{"compound": "amorphous SiO2 with 4.1 OH/nm²", "system": "reaction imidazole → N2C3H3* + H* (by N-H scission, opening one of the surface's Si-O bonds), supercell area 1.45 nm², p_gas = 10 Pa", "method": "transition-state theory on HSE06-D3(BJ)//r2SCAN+rVV10", "remark": "r2SCAN+rVV10 missed its lab check on sticking probabilities; one patch of a glass that a learned potential made; the slab has a lower form; with estimated vibrations", "log k (base 10, k in s⁻¹) for the surface reaction from the adsorbed state at 250 °C": -11.6}
{"compound": "monoclinic HfO2(001) (aminated, bridging NH2: 3.8 nm⁻², bridging OH: 3.8 nm⁻²)", "system": "reaction SiMe3(NMe2) → SiMe3* + NMe2* (SiMe3(NMe2) = (dimethylamino)trimethylsilane), supercell area 1.06 nm², p_gas = 10 Pa", "method": "transition-state theory on HSE06-D3(BJ)//r2SCAN+rVV10", "remark": "r2SCAN+rVV10 missed its lab check on sticking probabilities; the slab has a lower form; with estimated vibrations", "log k (base 10, k in s⁻¹) for the surface reaction from the adsorbed state at 250 °C": 0.9}